DFT results

TaW2S6 in Cm, no. 8, N substituting for S (N_S) (site 1 of 6), 1 in 30 by r²SCAN+D3(BJ) => substitutional energy 1.8 eV
Ni12Sn3Bi in P4/mmm by PET-OMat-S (machine-learned potential) => C44 78.48 GPa, isotropic Poisson ratio (VRH) 0.314
MnP-type palladium monosilicide in Pnma, no. 62, Pt substituting for Pd (Pt_Pd), 1 in 16 by r2SCAN => substitutional energy -0.4 eV
KInCl3 in R3, no. 146, Cd substituting for In (Cd_In) (site 1 of 2), 1 in 8 by r2SCAN => cell length a 7.502 angstrom, lattice parameter c 18.75 angstrom, average nearest-neighbor distance at the 6-coordinate dopant site 2.710 angstrom, change in cell volume per atom -3.866 %
W3Ta3Al2 in Pmm2 by r2SCAN => electronic density of states near the Fermi level (within about 0.4 eV) 0.827 states/eV per atom
NbW4S10 in Cm, no. 8 by HSE03+SOC => electronic density of states near the Fermi level (within about 0.4 eV) 0.177 states/eV per atom
Mg2PtSn in P4/mmm, no. 123 by sX-LDA => electronic density of states near the Fermi level (within about 0.4 eV) 0.311 states/eV per atom
Co2PtTe6 in P-31m, (11-20) surface, 10.0 Å film by HSE06 (remark: doubtful: it includes the strain energy of another functional's geometry) => surface energy 0.8 J/m^2
V6RhNi in Pm-3, no. 200 by HSE06 => calculated E_gap 0.0 eV
Mn5Al8 in R3m, no. 160, Zn substituting for Al (Zn_Al) (next to 8 Al and 3 Mn), 1 in 16 by optPBE-vdW => electronic density of states near the Fermi level (within about 0.4 eV) 0.679 states/eV per atom, spin polarization around the Fermi energy -12.46 %, total spin magnetic moment of the cell 3.674 Bohr magnetons, highest spin magnetic moment among all atomic sites 1.552 Bohr magnetons
La3AgO6 in P2/m, no. 10, (110) slab, 6.4 Å film by HSE06 => mean distance to the closest neighbouring atom 2.152 angstrom, slab thickness between the outermost nuclei 5.088 angstrom, minimum distance between any two atoms 1.976 angstrom
Ag5SF4 in I4/m by SevenNet-0 (machine-learned potential) (remark: without LO-TO splitting) => top zone-centre optical mode 245 1/cm